## Ir(CH3NC(CH3)NCH2)(CO)2 adsorbed on Ir(111) precovered with 6.2 CN per nm², 1.61 nm² cell
rev-vdW-DF2 results
remark: the layer rearranges into a higher form than its reference, and a lower one may exist; the search may have missed a lower arrangement of the layer
longest Ir-C bond length within the adsorbate: 1.87 Å
longest C-O bond length within the adsorbate: 1.15 Å